Calculated properties

## Cr3Ir5 [Amm2], 193Ir Mössbauer parameters
r²SCAN results
mean isomer shift δ with respect to metallic iridium: 0.83 mm/s